Computed values

At the LAK on r2SCAN geometries level, an O atom (bonded to 2 Ga and 1 Zn; to 1 In, 2 Ga and 1 Zn without the defect; 3.48 Å from the defect) at an O vacancy (charge 0; the missing O was bonded to 2 In, 1 Ga and 1 Zn; nearest metals In at 1.8 Å, Zn at 1.9 Å, In at 2.3 Å, Zn at 3.2 Å and Ga at 3.2 Å) in amorphous In-Ga-Zn-O (In:Ga:Zn = 1:3:2) (remark: such values missed their lab check; a learned potential made the glass; includes a lasting rearrangement of the glass) shows a quadrupole coupling C_Q of ¹⁷O of 3.75 MHz.
At the HSE06 on r2SCAN geometries level, an O atom (bonded to 3 Ga at 1.86 to 1.97 Å) in amorphous InGaO_x (In/Ga = 1/2) (pristine, quenched model 8) (remark: such values missed their lab check; a learned potential made the glass) shows a quadrupole coupling C_Q of ¹⁷O of 5.78 MHz.
According to HSE06 on r2SCAN geometries, an O atom (neighbours Ga at 1.89 Å (which has 5 O), Ga at 1.91 Å (4 O), In at 2.20 Å (5 O); 2.2 Å from the defect) at an O vacancy holding one H (charge +1; as H on metal; the missing O was bonded to 3 Ga; nearest metals Ga at 1.9 Å, Ga at 2.1 Å, Ga at 2.4 Å, Ga at 3.4 Å and Ga at 3.6 Å) in amorphous In-Ga oxide (In:Ga = 1:5) (remark: such values missed their lab check; a learned potential made the glass; includes a lasting rearrangement of the glass) has a quadrupole coupling C_Q of ¹⁷O of 5.82 MHz and a field-gradient asymmetry η of 0.48.
At the LAK on r2SCAN geometries level, an O atom (of a hydroxyl; neighbours Ga at 1.91 Å (which has 4 O), Ga at 1.93 Å (5 O); H at 0.983 Å; 0.98 Å from the defect) at interstitial H (charge +1; as a hydroxyl; nearest metals Ga at 2.4 Å, Ga at 2.4 Å, Ga at 2.8 Å, Zn at 2.9 Å and Ga at 3.0 Å) in amorphous In-Ga-Zn-O (In:Ga:Zn = 1:4:1) (remark: such values missed their lab check; a learned potential made the glass) shows a quadrupole coupling C_Q of ¹⁷O of 6.13 MHz and a field-gradient asymmetry η of 0.67.
According to HSE06 on r2SCAN geometries, an O atom (bonded to 3 In and 1 Zn; 2.78 Å from the defect) at an O vacancy with one H 2.2 Å away (charge -1; as H on metal; the missing O was bonded to 3 In and 1 Ga; the metals nearest to the vacant site are Ga at 1.6 Å, In at 2.2 Å, In at 2.5 Å, In at 2.5 Å and Ga at 3.4 Å) in amorphous In-Ga-Zn oxide (In:Ga:Zn = 2:1:2) (remark: such values missed their lab check; a learned potential made the glass; it may ionize in a larger cell; metals trap two of the electrons, and in HSE06 such forms are almost never as stable as charge +1) has a quadrupole coupling C_Q of ¹⁷O of -2.33 MHz.
At the r2SCAN level, an O atom (bonded to 3 In; 3.16 Å from the defect) at an O vacancy holding one H (charge +1; as H on metal; the missing O was bonded to 4 In; nearest metals In at 2.1 Å, In at 2.2 Å, In at 2.3 Å, In at 2.8 Å and In at 3.8 Å) in amorphous In-Ga-Zn-O (In:Ga:Zn = 4:1:1) (remark: such values missed their lab check; a learned potential made the glass) shows a quadrupole coupling C_Q of ¹⁷O of 5.26 MHz and a field-gradient asymmetry η of 0.32.
At the r2SCAN level, an O atom (bonded to 1 In and 3 Zn; 3.66 Å from the defect) at interstitial H (charge +1; as a hydroxyl; nearest metals Zn at 2.2 Å, In at 2.5 Å, In at 2.7 Å, Zn at 2.8 Å and Zn at 2.9 Å) in amorphous InZnO_x (In/Zn = 1/2) (remark: such values missed their lab check; a learned potential made the glass) shows a quadrupole coupling C_Q of ¹⁷O of -2.05 MHz and a field-gradient asymmetry η of 0.83.
According to r2SCAN, an O atom (bonded to 1 In, 1 Ga and 2 Zn; 3.63 Å from the defect) at an O vacancy holding one H (charge -1; as H on metal; the missing O was bonded to 1 In, 1 Ga and 1 Zn; nearest metals Zn at 1.7 Å, In at 2.0 Å, Ga at 2.6 Å, Ga at 3.4 Å and Ga at 3.6 Å) in amorphous InGaZnO$_{4}$ generated with a cooling rate of 3 K/ps (remark: such values missed their lab check; a learned potential made the glass; metals trap two of the electrons, and in HSE06 such forms are almost never as stable as charge +1) has a quadrupole coupling C_Q of ¹⁷O of 2.12 MHz and a field-gradient asymmetry η of 0.29.
At the r2SCAN level, an O atom (of a hydroxyl; neighbours Zn at 1.94 Å (which has 4 O), Zn at 1.95 Å (3 O); H at 0.976 Å; 0.98 Å from the defect) at interstitial H (charge -1; as a hydroxyl; nearest metals Zn at 2.5 Å, Zn at 2.6 Å, Ga at 2.6 Å, Zn at 2.7 Å and Zn at 3.0 Å) in amorphous In-Ga-Zn-O (In:Ga:Zn = 5:1:6) (remark: such values missed their lab check; a learned potential made the glass; it may ionize in a larger cell; metals trap two of the electrons, and in HSE06 such forms are almost never as stable as charge +1; includes a lasting rearrangement of the glass) shows a quadrupole coupling C_Q of ¹⁷O of -5.50 MHz and a field-gradient asymmetry η of 0.72.
According to r2SCAN, an O atom (bonded to 1 In and 2 Ga; 3.89 Å from the defect) at an O vacancy holding two H (charge 0; as two H on metals; the missing O was bonded to 4 In; nearest metals In at 2.1 Å, In at 2.2 Å, In at 2.5 Å, In at 2.5 Å and Ga at 3.6 Å) in amorphous In-Ga-Zn-O (In:Ga:Zn = 3:1:2) (remark: such values missed their lab check; a learned potential made the glass) has a quadrupole coupling C_Q of ¹⁷O of 4.97 MHz and a field-gradient asymmetry η of 0.77.
According to r2SCAN, an O atom (bonded to 3 In and 1 Zn; 2.56 Å from the defect) at an O vacancy holding one H (charge +1; as H on metal; the missing O was bonded to 1 In, 1 Ga and 2 Zn; nearest metals Ga at 1.9 Å, Zn at 2.3 Å, In at 2.5 Å, Zn at 2.6 Å and Ga at 3.2 Å) in amorphous In-Ga-Zn-O (In:Ga:Zn = 3:2:1) (remark: such values missed their lab check; a learned potential made the glass; includes a lasting rearrangement of the glass) has a quadrupole coupling C_Q of ¹⁷O of -2.96 MHz and a field-gradient asymmetry η of 0.28.
At the LAK on r2SCAN geometries level, an O atom (bonded to 4 Zn; 3.59 Å from the defect) at interstitial H (charge +1; as a hydroxyl; nearest metals Zn at 2.2 Å, Zn at 2.4 Å, Zn at 2.4 Å, Zn at 2.7 Å and In at 2.7 Å) in amorphous InZnO_x (In/Zn = 1/5) (remark: such values missed their lab check; a learned potential made the glass; includes a lasting rearrangement of the glass) shows a quadrupole coupling C_Q of ¹⁷O of 2.63 MHz.
According to LAK on r2SCAN geometries, an O atom (bonded to 1 Ga and 3 Zn; 2.80 Å from the defect) at an O vacancy holding one H (charge -1; as H on metal; the missing O was bonded to 2 Ga and 1 Zn; nearest metals Ga at 1.6 Å, Zn at 2.0 Å, Ga at 2.9 Å, Zn at 3.0 Å and Zn at 3.3 Å) in amorphous GaZnO_x (Ga/Zn = 1/5) (remark: such values missed their lab check; a learned potential made the glass; metals trap two of the electrons, and in HSE06 such forms are almost never as stable as charge +1; the sign means little, as η is near 1) has a quadrupole coupling C_Q of ¹⁷O of -2.33 MHz.
According to HSE06 on r2SCAN geometries, an O atom (bonded to 1 In, 1 Ga and 1 Zn; 2.63 Å from the defect) at an O vacancy with one H 2.6 Å away (charge -1; as H on metal; the missing O was bonded to 3 In; the metals nearest to the vacant site are In at 1.5 Å, In at 2.0 Å, In at 2.3 Å, Ga at 3.1 Å and Zn at 3.2 Å) in amorphous In-Ga-Zn-O (In:Ga:Zn = 2:3:1) (remark: such values missed their lab check; a learned potential made the glass; metals trap two of the electrons, and in HSE06 such forms are almost never as stable as charge +1) has a quadrupole coupling C_Q of ¹⁷O of 5.81 MHz.
According to HSE06 on r2SCAN geometries, an O atom (bonded to 3 In and 1 Ga; 3.93 Å from the defect) at interstitial H (charge -1; as a hydroxyl; nearest metals Zn at 2.4 Å, Ga at 2.4 Å, Zn at 2.4 Å, Zn at 2.7 Å and Ga at 3.1 Å) in amorphous In-Ga-Zn oxide (In:Ga:Zn = 2:1:3) (remark: such values missed their lab check; a learned potential made the glass; it may ionize in a larger cell; metals trap two of the electrons, and in HSE06 such forms are almost never as stable as charge +1) has a quadrupole coupling C_Q of ¹⁷O of -1.98 MHz.
At the r2SCAN level, an O atom (bonded to 2 In, 1 Ga and 1 Zn at 1.94 to 2.38 Å) in amorphous In-Ga-Zn-O (In:Ga:Zn = 1:2:1) (pristine, quenched model 7) (remark: such values missed their lab check; a learned potential made the glass) shows a quadrupole coupling C_Q of ¹⁷O of -1.81 MHz and a field-gradient asymmetry η of 0.84.